Computed values

formula	symmetry	system	method	remark	smallest titanium–aluminum separation at maximum stress between atoms that were neighbours at zero strain [Å]	longest Ti-Al distance at maximum stress among pairs that are neighbours in the undeformed lattice [Å]	d_min(Al–Al) at peak stress (neighbor pairs of the unstrained lattice) [Å]	d_max(Al–Al) at peak stress over the neighbour pairs of the undeformed lattice [Å]
TiAl3	I4/mmm	D022 structure, in tension along [110], other stresses relaxed	r²SCAN	run without spin, though a magnetic state lies lower at the highest stress	2.7	3.17	2.7	3.17